compound & space group & case & functional & remark & result \\
\hline
ZrPtGe & P63mc & - & r²SCAN & - & calculated density 10.48 g cm⁻³; energy relative to competing phases 70 meV/atom; cohesion energy 6.14 eV atom⁻¹ \\
Li$_{3}$OF & No. 167 & - & r²SCAN & - & volume per atom 9.1 Å³/atom \\
KIn$_{3}$Cl$_{6}$ & No. 26 & - & r2SCAN+rVV10 & - & plasma energy along the a direction 2.68 eV; unscreened plasma frequency along b 2.34 eV; plasma frequency along the c axis 2.55 eV; maximum plasma frequency over all directions 2.68 eV \\
LiHoMgWN$_{4}$ & No. 7 & - & DD-r2SCANH & 4f levels left out & DD-r2SCANH minimum direct gap minus fundamental gap 0.46 eV \\
BC$_{2}$P & No. 122 & temperature: 1500, phases: crystal & r²SCAN & - & mean atomic volume of the crystalline phase from first-principles MD at 1500 K 8.30 Å³/atom \\
Cu$_{3}$GeSe$_{4}$ & No. 121 & - & r²SCAN & - & compression modulus 72 GPa \\
WMo$_{3}$Se$_{8}$ & No. 194 & temperature: 300 & r2SCAN+rVV10 & - & isotopically pure average lattice thermal conductivity at 300 K (r2SCAN, BTE) 28.85 W/m·K; τ$_{4ph}$⁻¹/τ$_{tot}$⁻¹ for heat-carrying modes (r2SCAN-BTE, T = 300 K) 1.4 %; phonon mean free path at 50% cumulative lattice thermal conductivity at 300 K (BTE, r2SCAN) 170.3 nm \\
Pt3P3S3Cl & Cc & - & r²SCAN & - & net magnetization 0.00 Bohr magnetons per atom \\
TlBa$_{3}$In$_{2}$O$_{3}$ & No. 51 & - & r²SCAN & - & net magnetization 0.00 Bohr magnetons per atom \\
(111)-oriented PdPt$_{4}$S$_{5}$ surface & No. 84 & - & r²SCAN & - & surface energy 1.08 J m-2 \\
Mg3WN4 & Pmn21 & - & r²SCAN & - & rigidity modulus 62 GPa; modulus of elasticity 160 GPa \\
Ca$_{2}$Fe$_{6}$AlTi$_{6}$TaO$_{24}$ & No. 148 & - & r2SCAN+U & - & volume per atom 10.4 Å³/atom \\